Simulation summary

- Ag8In2Sn(110) surface (C2/m, no. 12), t_film = 8.1 Å: HSE06 calculated energy band gap 0.00 eV
- Au3Ag7Zn (P3, no. 143): PBEsol (remark: doubtful) density of states N(E) averaged over approximately EF ± 0.4 eV 0.246 states/eV per atom
- Zr2TiC3 (I4/mmm, no. 139), W at the Ti position, 1/5 substitution: PBEsol substitution energy 1.08 eV
- YZrMo4 (F-43m, no. 216), neutral missing Y atom, 24-atom supercell, referenced to the pure elements: HSE06 (remark: doubtful: it includes the strain energy of another functional's geometry) formation energy E_f 5.47 eV
- MgHfAs2(11-20) surface (R-3m, no. 166), t_film = 11.4 Å: LDA density of states N(E) averaged over approximately EF ± 0.2 eV 0.137 states/eV per atom
- W3Se2Te4 (P3m1, no. 156), Sb at the Se position (site 2 of 2), 1/8 substitution: HSE06 calculated maximum bandgap in the neighbourhood of the Fermi energy 0.787 eV, calculated energy gap between occupied and unoccupied states 0.000 eV
- HfRhSi (Pnma, no. 62): PBEsol ΔHf -1.12 eV per atom
- Ba2PtZn3Ga4 (P-4m2, no. 115), neutral missing Ga atom (site 2 of 3), 30-atom supercell, referenced to the pure elements: r2SCAN+SOC (remark: doubtful: it includes the strain energy of another functional's geometry) formation energy E_f 0.91 eV